crystal & case & functional & remark & lower limit of log10 of the uptake rate on TiN(100) over that on SiO2 (150 °C) & lower limit of log10 of the uptake rate on TiN(100) over that on SiO2 (250 °C) & lower limit of log10 of the uptake rate on TiN(100) over that on SiO2 (350 °C) & upper limit of log10 of the uptake rate on TiN(100) over that on SiO2 (150 °C) & upper limit of log10 of the uptake rate on TiN(100) over that on SiO2 (250 °C) & upper limit of log10 of the uptake rate on TiN(100) over that on SiO2 (350 °C) \\
\hline
bare TiN(100) versus amorphous SiO2 with 4.1 OH per nm² & initial uptake of dimethylbis(methylcyclopentadienyl)hafnium with no inhibitor, precursor at 10 Pa & transition-state theory on rev-vdW-DF2//r2SCAN+rVV10 (no better than guessing on published processes) & this method missed its lab check on sticking probabilities; first steps on ideal surfaces, not a film's selectivity; one patch of a glass that a learned potential made; the limits are for a further step that takes 1 s or no time; the slab has a lower form; this approach missed its lab check on selectivity; uptake on TiN(100) may be too high & -10.1 & -8.1 & -6.7 & -6.9 & -5.5 & -4.5 \\